crystal, space group, system, theory, remark, result, experiment
InN, -, "carbon dopant on a nitrogen site (C_N), 5.56% C", DFT (PBE), "doubtful: the moment doesn't fit the electron count, so bands are partly filled on this k-mesh", computed E_LUMO − E_HOMO 0.000 eV, -
Cr3GeN, P-421m, "(100) surface, 7.9 Å film", DFT-LDA, doubtful, work function 3.6 eV, -
ordered Hf0.5Ti0.5O2, "Pc, #7", "(010) slab, 10.5 Å film", DFT (PBEsol), -, ionization potential (IP) 7.9 eV, -
InSe, R3m, "sheet, 2 layers", PBE+D3(BJ), -, ionization potential (IP) 5.6 eV, -
Sn3Si2GeC6, Cm, -, DFT (PBEsol), -, computed VBM–CBM gap 1.0 eV, -
B2CSe, -, two-dimensional crystal, DFT (PBEsol), doubtful, EA 2.5 eV, -
InGaS2, R3m, "sheet, 4 layers", PBE+D3(BJ), doubtful, EA 4.3 eV, -
ordered Ba0.5Ca0.5TiO3, "Amm2, #38", "strontium dopant on a barium site (Sr_Ba), 1 in 4", DFT (r2SCAN), -, cell parameter a 7.792 Å; lattice constant b 5.538 Å; c 5.558 Å; mean distance between the dopant and its 12 nearest neighbours 2.791 Å; volume change per atom -2.138 %, -
Sb2Se3, Pnma, "sheet, 2 layers", PBE+rVV10L, -, EA 4.3 eV, Sb2Se3 (Pnma): electron affinity 4.15 eV
CsCl-type RbI, Pm-3m, "(110) surface, 9.2 Å film", SevenNet-0+D3(BJ) (machine-learned potential), -, γ_surf 0.2 J/m², -
ordered Mg0.5Hg0.5Se, "R3m, #160", "arsenic dopant on a selenium site (As_Se) (next to 1 Hg and 3 Mg), 25% As", r2SCAN+rVV10, doubtful, total spin moment per cell 0.107 Bohr magnetons; largest local magnetic moment (spin contribution) 0.049 Bohr magnetons, -
InP, -, "(110) slab, 8.3 Å film", DFT-LDA, -, ionization potential (IP) 5.4 eV, "ionisation energy 5.68 eV (single crystal, (110) face, photoelectric threshold)"
ordered PdGe0.5Si0.5, "Pmc21, #26", -, DFT (PBE), doubtful: it includes the strain energy of another functional's geometry, formation energy per atom -0.5 eV atom⁻¹, -
ordered Ba0.5Sr0.5TiO3, "I4mm, #107", "neutral vacant oxygen site (Va_O) (6-fold site), 40-atom cell", DFT (PBE), -, maximum host-atom displacement 0.350 Å, -
HfCdO3, "R3c, #161", -, vdW-DF2, -, formation energy per atom -2.9 eV atom⁻¹, -
NbSSe, "P63mc, #186", "two-dimensional crystal, 1 layer", PBE+D3(BJ), -, formation energy per atom -0.9 eV atom⁻¹, -
rock-salt CsCl, "Fm-3m, #225", "(001) slab, 10.4 Å film", HSE06@PBE, -, ionization potential (IP) 6.8 eV, CsCl (Pm-3m): ionisation energy 7.71 eV (photoelectric threshold)
ordered Cd0.5Hg0.5S0.5Se0.5, "R3m, #160", "(11-20) slab, 8.5 Å film", HSE03, -, ionization potential (IP) 6.1 eV, -
Si2N2O, "Cmc21, #36", "(010) slab, 11.1 Å film", MACE-MPA-0 (machine-learned potential), -, γ_surf 2.0 J/m², -
GaAlO3, P-1, "Pb substituting for Al, 1 in 6", DFT (r2SCAN), doubtful: it includes the strain energy of another functional's geometry, substitution energy 7.3 eV, -
MoNbN2, "P-6m2, #187", -, PET-OMat-S (machine-learned potential), -, V/N 10 Å^3/atom, -
SnZnO3, "R32, #155", -, rigid-ion Morse (force field), -, V/N 11 Å^3/atom, -
MnCo, P-6m2, "(11-20) surface, 6.1 Å film", DFT (PBEsol), doubtful, γ_surf 3.8 J/m², -
TiMg4SiO8, "P3m1, #156", "fluorine dopant on an oxygen site (F_O) (site 1 of 4), 4.17% F", PBEsol+U, -, computed widest band gap in the vicinity of the Fermi level 4.197 eV; computed E_LUMO − E_HOMO 0.000 eV, -